DFT results

- clean cubic TaN(100) in a distorted geometry, surface Ta atom (bonded to 5 N, and to In of the adsorbate; 0.7 Å below the adsorbate-free surface's top heavy atom) beside reacted InCl3 (split into Cl2In (on Ta) and Cl (on Ta)), areal coverage of 0.65 per square nanometer: PBEsol ΔSCF on r2SCAN+rVV10 geometries (remark: its lab check passed, but had no case like this; the thin slab distorts; the surface is metastable, as it has a lower form; the slab is probably too thin, so it may be 0.4 eV off; other products may be lower) E_B(Ta 4f7/2) − E_B(substrate Ta 4f7/2) -0.24 eV